| compound | symmetry | case | method | work function [eV] |
|---|---|---|---|---|
| MgHfAs$_{2}$ | #166 | (11$\bar{2}$0) surface, 5.7 Å film | DFT (r2SCAN) | 4.38 |
| Ru$_{2}$CoCuAl$_{2}$ | #123 | (110) surface, 8.2 Å film | SG4 | 4.77 |
| Zr3NbN3 | Cmcm | (110) surface, 12.6 Å film | DFT (PBEsol) | 3.20 |
| PtCu$_{2}$Al | #12 | (010) surface, 8.3 Å film | SG4 | 4.35 |